Calculated properties

r2SCAN+U predicts that TlAgRhMo₂O₃(PO₄)₃ (#11) has a volume of 13.3 Å3/atom.

r2SCAN+rVV10 gives Ag2InSbO6 (Pc) an enthalpy of formation of -1.11 eV/atom.

PBEsol+DMFT at 600 K with a fixed double counting, paramagnetic predicts that Ti₃Mn₃Ge₂Si (#189) (double counting: fixed, bands: pbesol, kelvin: 600) has an Eg (DMFT, paramagnetic) of 0.0 eV, a m*/m_band (DMFT) of 3.06, a DMFT Sommerfeld coefficient Cel/T per formula unit of 81.9 mJ/(mol K²), a DMFT local moment m_loc on long timescales of 1.70 Bohr magnetons and a DMFT local moment μ_loc (instantaneous) of 2.55 Bohr magnetons.

r2SCAN+U predicts that Y₂FeMoO₆ (#146) has a K0 of 159 GPa.